| Compound | Method | Remark | ρ [g/cm^3] | Young's modulus E [GPa] | Mean number of nearest neighbours around a cation | Mean nearest-neighbour bond distance [angstrom] | E_form [eV per atom] |
|---|---|---|---|---|---|---|---|
| melt-quenched amorphous Si34.6Al5.6O23.9N35.9 | r²SCAN+rVV10 | a learned potential made the glass | 2.784 | 176 | 4.00 | 1.724 | -1.75 |